Simulation summary

formula; symmetry; theory; remark; ΔH_f [eV per atom]; lab value
In4C3N; Pm-3m; PET-OMat-S (machine-learned potential); -; 1.18; -
hexagonal gallium telluride; -; PBEsol+D3(BJ); doubtful: it includes the strain energy of another functional's geometry; -0.24; GaTe (C2/m): formation enthalpy -78.8 kJ/mol (298 K, calorimetry)
Zr2HfCN2; P3m1; DFT-PBEsol; -; -1.67; -
GaBP2; P-4m2; DFT (LDA); -; -0.19; -
Al4MnO7; C2/c; PBE+U; -; -3.20; -
SnGe2N4; Imma; PET-MAD-S 1.6 (machine-learned potential); -; 0.05; -
InGaSe2; R3m; PBEsol+D3(BJ); -; -0.46; -
B2NP; P3m1; rev-vdW-DF2; -; -0.01; -
TaNb2VC4; R3m; optB88-vdW; doubtful: it includes the strain energy of another functional's geometry; -0.63; -
NiCo6W3Nb3; Cm; DFT (r2SCAN); doubtful: it includes the strain energy of another functional's geometry; -0.01; -
V2NiBa3O9; P63/mmc; PBE+U; -; -2.71; -
cesium bromide (CsBr); P63/mmc; DFT-PBE; -; -1.85; CsBr (Pm-3m): formation enthalpy -395 kJ/mol (298 K)
CoZnIrO4; P4122; PBE+U; -; -1.32; -
cubic titanium carbide; -; rev-vdW-DF2; -; -0.99; formation enthalpy -185 kJ/mol, or -0.959 eV/atom (NaCl type, 298 K)
GaLaGe; I41md; DFT-PBEsol; -; -0.79; -
aluminum tantalate (AlTaO4); Pc; DFT-PBEsol; -; -3.01; -